According to HSE06+D3, CNH6F (R3m, No. 160) has a calculated smallest valence-to-conduction band gap at the same k-point of 8.477 eV and a harmonic mean of the directional hole effective masses of 3.174 m0.